Task: estimate the transition-state theory on rev-vdW-DF2//r2SCAN+rVV10 result for the reaction Hf(NMe2)4 → HfC8H24N4(H)* (in which the surface's O-H bond parts, with what it took from the surface in brackets; Hf(NMe2)4 = tetrakis(dimethylamido)hafnium) at a full inhibitor layer of octylphosphonic acid (bound by OctPO3H2 + OH* → PC8H17O3* + H* + H2O; 5.0 per nm²), less one molecule per cell, on amorphous HfO2 with 6.7 OH per nm² (1.19 nm² cell, gas at 10 Pa) (remark: not checked against measurements; from a constrained structure, not a true saddle; one patch of a glass that a learned potential made; the reference layer relaxed to a lower form; with estimated vibrations).
Answer: Arrhenius activation energy at 250 °C, relative to the adsorbed state 3.98 eV, base-10 logarithm of the unimolecular rate constant from the adsorbed state in s⁻¹ at 250 °C -28.5 and log10 of the reactive sticking probability at 250 °C -42.2

Task: estimate the transition-state theory on optB88-vdW//r2SCAN+rVV10 result for the reaction O-H* + Hf(MeCp)2Me(OMe) → O-Hf(MeCp)2Me* + MeOH (Hf(MeCp)2Me(OMe) = methoxo(methyl)bis(methylcyclopentadienyl)hafnium) on (101) surface of α-cristobalite SiO$_2$ with 4.9 single Si-OH groups per nm² (cell footprint 1.63 nm², gas pressure set to 10 Pa) (remark: r2SCAN+rVV10 missed its lab check on sticking probabilities).
Answer: Arrhenius activation energy at 250 °C, relative to the adsorbed state 0.28 eV, base-10 logarithm of the unimolecular rate constant from the adsorbed state in s⁻¹ at 250 °C 8.1, common logarithm of the rate coefficient for the reverse process (per second) at 250 °C 4.5 and log10 of the reactive sticking probability at 250 °C -0.2

Q: What does transition-state theory on optB88-vdW//r2SCAN+rVV10 give for the reaction [C4H9S]* + Ru(cymene)(chd) → [C4H9S]Ru(cymene)* + chd (Ru(cymene)(chd) = (1,3-cyclohexadiene)(p-cymene)ruthenium) at a full inhibitor layer of butanethiol (bound by BuSH → C4H9S* + ½ H2; 5.6 per nm²), less one molecule per cell, on pristine (100) surface of TiN (cell footprint 1.78 nm², gas pressure set to 10 Pa) (remark: not checked against measurements; from a constrained structure, not a true saddle; its electronic state is in doubt; the reference layer relaxed to a lower form; with estimated vibrations)?
A: The Arrhenius activation energy at 250 °C, relative to the adsorbed state is 4.28 eV, the base-10 logarithm of the unimolecular rate constant from the adsorbed state in s⁻¹ at 250 °C is -28.7 and the log10 of the reactive sticking probability at 250 °C is -39.6.

Task: estimate the transition-state theory on rev-vdW-DF2//r2SCAN+rVV10 result for the reaction Hf(NO3)4 → HfN4O12* (with its ring open) at a full inhibitor layer of acetic acid (bound by AcOH → C2H3O2* + ½ H2; 7.4 per nm²) on clean W(110) surface (cell footprint 1.48 nm², gas pressure set to 10 Pa) (remark: not checked against measurements; from a constrained structure, not a true saddle; its electronic state is in doubt; other bonds change too; the adsorbed precursor is ionized, so this holds only at about one per cell; the inhibitors move aside, over an unknown barrier; the top may be a constrained point on the way into the layer; with estimated vibrations).
Answer: Arrhenius activation energy at 250 °C, relative to the adsorbed state 1.78 eV and base-10 logarithm of the unimolecular rate constant from the adsorbed state in s⁻¹ at 250 °C -6.0

Task: estimate the transition-state theory on optB88-vdW//r2SCAN+rVV10 result for the reaction Hf(MeCp)2Me(OMe) → Hf(MeCp)2(OMe)* + Me* (Hf(MeCp)2Me(OMe) = methoxo(methyl)bis(methylcyclopentadienyl)hafnium) on Ru(0001), with a quarter layer of O in hcp hollows (2×2) (1.01 nm² cell, gas at 10 Pa) (remark: r2SCAN+rVV10 missed its lab check on sticking probabilities; a lower path may exist; crowded by its periodic images).
Answer: Arrhenius activation energy at 250 °C, relative to the adsorbed state 0.14 eV, base-10 logarithm of the unimolecular rate constant from the adsorbed state in s⁻¹ at 250 °C 12.1, common logarithm of the rate coefficient for the reverse process (per second) at 250 °C 0.1 and log10 of the site-normalized forward reaction rate in s⁻¹ at 250 °C, treating the reaction as irreversible 4.1